Calculated properties

The (010) surface of PuCoC2 (space group Amm2) (6.7 Å film) was studied in DFT-PBEsol (remark: doubtful), where its specific surface energy equals 2.6 J/m².
The (110) surface of BaY2Ag3 (space group P4/mmm) (5.2 Å film) was studied in DFT-PBEsol, where its WF equals 2.8 eV.